Formula & Case & Functional & Spin magnetic moment in the +2 charge state [μ_B] & Spin magnetic moment in the 0 charge state [μ_B] & Spin magnetic moment in the -1 charge state [μ_B] & Spin magnetic moment in the -3 charge state [μ_B] \\
\hline
baddeleyite-type HfO$_{2}$ & Sn dopant on a Hf site adjacent to a La dopant on a Hf site & HSE06 & 3 & 1 & 0 & 0 \\